MACE-MPA-0+D3(BJ) (machine-learned potential) gives zinc-blende mercury monoxide a total energy with respect to the Pnma structure of 122.7 meV per atom.

PBEsol gives ZrTe (zirconium monotelluride) [#187] a total energy with respect to the Pnma structure of -45.09 meV per atom.

LDA gives BaSi₂ (barium silicide) [#191] (remark: doubtful: it includes the strain energy of another functional's geometry) a total energy with respect to the Pnma structure of -27.90 meV per atom.

LDA gives NiSi [F-43m] (remark: doubtful: it includes the strain energy of another functional's geometry) a total energy with respect to the Pnma structure of 841.7 meV per atom.